Simulation summary

H at an interstitial site in amorphous In-Hf-Zn oxide (In:Hf:Zn = 3:1:2 at. ratio) / HISS + transition-state theory with r2SCAN prefactors (remark: a learned potential made the glass; the activation energy is too high, to judge by measurements on In-Ga-Zn oxides) / standard deviation over samples of the activation energy of the defect's diffusivity (charge +1, 100 to 400 °C): 0.22 eV
As dangling-bond defect (backbonds to one As, one Ga and one In) with the dangling-bond As exchanged for Se, near the interface of Al2O3 on As-terminated In0.5Ga0.5As(001), 0.9 Å into the In0.5Ga0.5As from interface 1, the upper As-terminated (001) face of In0.5Ga0.5As against Al2O3 / HISS (remark: one site in one model; a metastable level in HSE06; includes a wider rearrangement of the stack; the same calculation in HSE06 missed its lab check) / transition level above valence band of In0.5Ga0.5As (-1/-2): 0.22 eV
first transition state in the aqueous acid hydrolysis of the Si-O bond of Si(OSiH3)(OH)2-OSiH3 (a cluster model of SiO2) with H3O⁺, no further explicit waters, etchant at 1 mol/L, associative path; at this point: Si-O forms / ωB97M-V/SMD//B3LYP-D4 / Si-O Wiberg bond order (bond to the leaving group): 0.48 / intrinsic atomic orbital charge on the central Si: 1.96 e / intrinsic atomic orbital charge on the leaving O: -0.80 e / Si-O Wiberg bond order (forming bond): 0.08
a free-standing (-101) film of 8 cation layers cut from monoclinic (P21/c) ZrO2, with 4 H2O taken up on each face per 35 Å² cell / r2SCAN+rVV10 (remark: the same calculation in HSE06 missed its lab check; some molecules are loosely bound and turn easily; sensitive to the arrangement of H; the k-mesh can miss a band edge) / ionisation energy (from the bulk band edge, mean of both faces): 7.00 eV
amorphous HfO2 surface with 6.7 OH groups per square nanometer, reaction O-AlMeCl* + H2O → O-AlCl(OH)* + CH4 (co-reactant's ligand exchange; following O-H* + AlMe2Cl → O-AlMeCl* + CH4; the grafted Al is bonded to one O and one OH of the surface), 1.19 nm² cell / r2SCAN+rVV10 (remark: one patch of a glass that a learned potential made) / H-C distance at the transition state (a bond that the reaction forms): 1.31 Å / Al-O distance at the transition state (a bond that the reaction forms): 2.67 Å / O-H distance at the transition state (a bond that the reaction breaks): 1.33 Å / Al-C distance at the transition state (a bond that the reaction breaks): 2.10 Å / lower bound on the transition state's imaginary frequency: 797 cm-1
a shorted capacitor of polar (Pca21) Hf0.5Zr0.5O2 (111) between Ir(111) electrodes, 6 cation planes thick, ordered alloy, fcc Ir strained to fit the film, abrupt single-domain model, polarization counted from cubic fluorite, with 1 O removed for each outermost cation at its top interface, polarized away from the top interface, at the interface that the polarization points away from / r2SCAN+rVV10 (remark: not checked against measurements) / areal density of contacts from the film's Zr to the electrode's Ir: 17.7 per nm² / shortest length of contacts from the film's Zr to the electrode's Ir: 2.62 Å / mean length of contacts from the film's Zr to the electrode's Ir: 3.05 Å
(110) surface of diamond covered with hydrogen except at the reaction site, reaction H(g) + SiH3* → SiH2* + H2(g) (abstraction by a radical) at a surface C atom, a neighbouring C bears H, 1.07 nm² cell / r2SCAN+rVV10 (remark: not checked against measurements) / adsorption energy before reaction (negative if bound): -0.07 eV / reaction energy (from the separated reactants to the separated products): -0.91 eV / reaction energy (from the separated reactants to the adsorbed products, before desorption): -0.96 eV / desorption energy of the gaseous product: 0.05 eV
rutile GeO2 (P42/mnm), Ni on the Ge site, charge -1, spin 1/2, about D2h symmetry, nucleus: Ni with 6 O at 1.88 to 2.00 Å, part of the defect and with the most spin / PBEsol on HSE06 geometries / net spin on the atom (in its Voronoi cell): 0.753 electrons
hydroxylated β-Ga2O3(010), with 5.8 terminal OH and 5.8 bridging OH per nm², reaction O-H* + ZnEt2 → O-ZnEt* + C2H6 (first ligand exchange), 1.37 nm² cell / transition-state theory on rev-vdW-DF2//r2SCAN+rVV10 (remark: r2SCAN+rVV10 missed its lab check on barriers) / log10 of the rate constant of crossing the barrier in s⁻¹ (from the adsorbed state, 100 °C): 8.8 / log10 of the rate constant of crossing the barrier in s⁻¹ (from the adsorbed state, 200 °C): 9.7 / log10 of the rate constant of crossing the barrier in s⁻¹ (from the adsorbed state, 300 °C): 10.2 / log10 of the rate constant of crossing the barrier in s⁻¹ (from the adsorbed state, 400 °C): 10.6
SiH3CH2CHCH2* → CH2CHCH2* + SiH3* on Co/Si-terminated CoSi2(110) / rev-vdW-DF2 (remark: not checked against measurements) / reaction energy (each species adsorbed separately): -0.55 eV
the gas-phase oxidative addition IrH(PF3)3 + CH4 → IrH2(CH3)(PF3)3 / PBE0-D3(BJ)//ωB97X-D3(BJ) (remark: the same calculation in ωB97M-V missed its lab check on transition metals' reaction enthalpies) / reaction enthalpy at 298 K: -30.7 kJ/mol
MgZnSe2 (P-4m2), interstitial Pd, an ordered alloy / r2SCAN+rVV10 with HSE06 band edges (remark: a lower state may be missing; such peaks were too low in GaN) / emission peak if radiative (electron capture at charge +1): 1.31 eV
zinc blende AlN doped with 16.7% Y on the cation sites, stress-free, one quasi-random Al40Y8N48 cell / HSE06 on r2SCAN+rVV10 geometries (remark: not checked against measurements) / highest filled level relative to the wurtzite phase's (aligned at the anions): -0.22 eV / lowest empty level relative to the wurtzite phase's (aligned at the anions): -0.45 eV
bare Ir(111) substrate, ordered monolayer of the amine C10H6F17N (R-NH2 → RNH2*, R = 1H,1H,2H,2H-perfluorodecyl), 2.62 molecules per nm², 1 per cell / BEEF-vdW on rev-vdW-DF2 geometries (remark: not checked against measurements; a thicker slab probably binds a little more strongly) / reaction energy per molecule (from the uncoated surface and the gas, negative if favourable): -1.68 eV
amorphous InZnO_x (In/Zn = 1/2), O atom (neighbours Zn at 1.96 Å (which has 4 O), Zn at 1.97 Å (4 O), Zn at 2.07 Å (4 O), In at 2.21 Å (6 O)), defect-free, quenched sample 5, 1 eV broadening, energy scale calibrated to ZnO's measured peak / r2SCAN with a full core hole (remark: not checked against measurements; a learned potential made the glass) / peak cross-section of the O K-edge absorption (1st of 3 peaks): 0.97 Mb / peak cross-section of the O K-edge absorption (2nd of 3 peaks): 0.87 Mb / peak cross-section of the O K-edge absorption (3rd of 3 peaks): 0.36 Mb
gaseous V(SH), name: (sulfanyl)vanadium / G0W0@ωB97X-D3(BJ)//ωB97X-D3(BJ) (remark: not checked against measurements) / binding energy of occupied level 7 (counted from the highest, with levels of like energy grouped): 10.1 eV / binding energy of occupied level 8 (counted from the highest, with levels of like energy grouped): 12.9 eV / binding energy of occupied level 9 (counted from the highest, with levels of like energy grouped): 13.1 eV / binding energy of occupied level 10 (counted from the highest, with levels of like energy grouped): 20.9 eV
SiO2(101) (α-cristobalite, single SiOH: 4.9 nm⁻²), C atom (in C7H9MgO3; bonded to H, O and 2 C) of the adsorbed product of the step O-Mg(EtCp)* + O3 → O-Mg(EtCpO3)* (earlier: Mg(EtCp)2 binds at O-H and loses EtCp as EtCpH), coverage 0.61 per nm² / PBEsol ΔSCF on r2SCAN+rVV10 geometries (remark: its lab check passed, but had no case like this; the product may have lower forms) / core-level C 1s binding energy (from the vacuum level of the adsorbate-free surface, calibrated to one measured line): 291.25 eV
amorphous mixed oxide of indium, gallium and zinc in the atomic proportions 2:1:3, O atom (bonded to 1 In, 1 Ga and 2 Zn; 2.80 Å from the defect) at interstitial H (charge -1; as a hydroxyl; nearest metals Zn at 2.3 Å, Zn at 2.4 Å, Ga at 2.7 Å, Zn at 2.9 Å and Ga at 3.0 Å) / LAK on r2SCAN geometries (remark: such values missed their lab check; a learned potential made the glass; it may ionize in a larger cell; metals trap two of the electrons, and in HSE06 such forms are almost never as stable as charge +1; the sign means little, as η is near 1) / quadrupole coupling C_Q of ¹⁷O: -3.11 MHz
TiN(001)/m-HfO2(010)/TiN(001) stack with 7.5 extra O atoms per nm², Hf atom (bonded to 6 O at 2.06 to 2.19 Å; 2.5 Å from the defect's centre; 3.0 Å into the monoclinic HfO2(010) from the electrode's outer plane) at C on O's site (1.0 Å outside the electrode's outer plane) in a stack / LAK ΔSCF on r2SCAN geometries (remark: atoms' shifts narrowly missed their lab check; one small model of the interface; includes a wider rearrangement of the stack; atoms move off their sites; the shift's zero is unsure by a few tenths of an eV; the frozen core made Hf's shifts 21% too large in test molecules) / core-level Hf 4f binding-energy shift (relative to the mean line 3 to 5.5 Å from the metal in the monoclinic HfO2(010) without the defect): -0.17 eV
adsorbate-free Cu(111), Cl atom (in Cl4Ta; bonded to Ta) of the adsorbed product of the step TaCl5 → TaCl4* + Cl*, coverage 1.14 per nm² / r2SCAN+rVV10 (remark: the product may have lower forms) / bond length Cl-Ta: 2.29 Å / height above the adsorbate-free surface's top heavy atom: 3.3 Å
WSe2 (P63/mmc), 2H polytype, in tension along [10-10], other stresses relaxed / r2SCAN+rVV10 / transverse strain (along [-12-10], at 30% tensile strain): -4.6 % / transverse strain (along [-12-10], at 32.5% tensile strain): -4.8 %
oxygen at a Σ5 (001) twist grain boundary in face-centered cubic aluminum, interstitial, 2.51 solute atoms per nm² / LAK + Landauer transport (remark: the same calculation in r2SCAN missed its lab check on pure metals' clean boundaries; the solute changed the boundary's structure; may not be converged) / specific resistance added to the clean boundary's: 0.087 fΩ m² / specific resistance: 0.390 fΩ m² / mean electron reflection probability: 35.9 % / Landauer conductance per area: 0.9210 ×10¹⁵ S/m²
8-formula-unit perovskite BaTiO3 cell containing 2 In in place of Ti and 1 vacant O site, lowest arrangement found, stress-free, space group P1, pseudocubic axes a ≤ b ≤ c / LDA (remark: the same calculation in r2SCAN+rVV10 missed its lab check; the cell is polar, so this may be a frozen ferroelectric's response) / soft-mode frequency along a: 151 cm-1 / soft-mode frequency along b: 210 cm-1 / soft-mode frequency along c: 103 cm-1 / soft-mode share of the ionic permittivity along a: 0.12 / soft-mode share of the ionic permittivity along b: 0.32 / soft-mode share of the ionic permittivity along c: 0.13
alpha-Al2O3 (R-3c), Ga-Si pair (Ga_Al–Si_Al), charge 0, spin 1/2, about C3 symmetry, nucleus: Ga with 3 O at 1.96 Å, part of the defect and with the most spin / HSE06 (remark: this charge is never the stable one; the isotropic part lacks core polarization) / isotropic ⁶⁹Ga hyperfine coupling a: 9008 MHz / axial ⁶⁹Ga hyperfine coupling b (A∥ = a + 2b): 6.77 MHz
CH2CCHCCH(ads) → CH2CCH(ads) + CHC(ads) on NiAl(100) with Al termination / rev-vdW-DF2 (remark: this method missed its lab check) / activation barrier from the adsorbed reactant: 1.37 eV / energy of the transition state relative to the gas-phase reactant: -3.17 eV
Fe_In defect near the interface between amorphous HfO2 and the amorphous In2O3 beneath it, 3.0 Å into the amorphous In2O3 from interface 1 / HSE06 (remark: one site in one model; shallow levels aren't counted; includes a wider rearrangement of the stack) / stable charge with the Fermi level at the VBM of amorphous In2O3: 3 e / stable charge with the Fermi level at the CBM of amorphous In2O3: 0.00 e
TaN (P-6m2), WC-type structure, in tension along [2-1-13], other stresses relaxed / r2SCAN / transverse strain (perpendicular to the load and to [01-10], at 1% tensile strain): -0.2 % / transverse strain (perpendicular to the load and to [01-10], at 2.5% tensile strain): -0.6 % / transverse strain (perpendicular to the load and to [01-10], at 5% tensile strain): -1.1 % / transverse strain (perpendicular to the load and to [01-10], at 7.5% tensile strain): -1.7 % / transverse strain (perpendicular to the load and to [01-10], at 10% tensile strain): -2.2 % / transverse strain (perpendicular to the load and to [01-10], at 12.5% tensile strain): -2.8 %
interstitial Ir in amorphous Hf2Si2O5N2, charge 0, mean over cells' lowest sites / r2SCAN (remark: a learned potential made the glass) / Bader charge of Ir: -0.20 e / net spin moment: 1 μB
O-vacancy defect near the interface of an amorphous HfO2 film on amorphous SiO2, 5.5 Å into the amorphous SiO2 from interface 1 / HSE06 (remark: one site in one model; a metastable level; this method missed its lab check) / transition level above valence band of amorphous HfO2 (+2/+1): 2.02 eV / transition level above valence band of amorphous HfO2 (+1/0): 0.77 eV
reaction Ru(PhEt)(chd)(g) + 37/2 O2(g) → Ru(s) + 14 CO2(g) + 9 H2O(g), PhEt: ethylbenzene, chd: 1,3-cyclohexadiene / rev-vdW-DF2 (remark: this method missed its lab check, putting depositions too far uphill) / electronic reaction energy: -76.82 eV / reaction free energy with each gas at 1 bar (200 °C): -78.53 eV / reaction free energy with each gas at 1 bar (300 °C): -78.98 eV / reaction free energy with each gas at 1 bar (400 °C): -79.44 eV
cubic CdS (F-43m), Se on the S site / r2SCAN / Bader charge of the Se atom (defect charge 0): -0.83 e
adsorbate-free Ta(110), surface Ta atom (bonded to 10 Ta, and to 2 C of the adsorbate; 0.1 Å above the adsorbate-free surface's top heavy atom) beside reacted hexafluorobutadiene (split into 4 × F (on Ta) and C4F2 (on Ta)), coverage 0.81 per nm² / r2SCAN ΔSCF on r2SCAN+rVV10 geometries (remark: its lab check passed, but had no case like this; other products may be lower) / core-level Ta 4f7/2 binding energy (from the Fermi level, calibrated to one measured line): 22.16 eV / core-level Ta 4f7/2 binding-energy shift (relative to the substrate's own line): 0.59 eV / initial-state part of the Ta 4f7/2 shift (relative to the substrate's own line): 0.62 eV / final-state (screening) part of the Ta 4f7/2 shift (relative to the substrate's own line): -0.03 eV